DFT results

- gaseous In(SiH3)3, name: tris(silyl)indium: ωB97X-D3(BJ) distance between the central In atom and a coordinating Si atom 2.548 angstrom, Si–In–Si angle 120 degrees
- silyl-transfer reaction In(CH$_{3}$)$_{3}$ + SiH$_{4}$ → In(SiH$_{3}$)(CH$_{3}$)$_{2}$ + CH$_{4}$ in the gas phase: ωB97X-D3(BJ) In-Si distance (new bond, first product) 2.55 angstrom, Mayer bond index for the In-Si bond formed in the first product 0.92, charge on In in the first product from Hirshfeld population analysis 0.51 e, length of the new hydrogen–carbon bond in the second reaction product 1.10 angstrom, MBO(H–C) for the new bond in the second product 1.00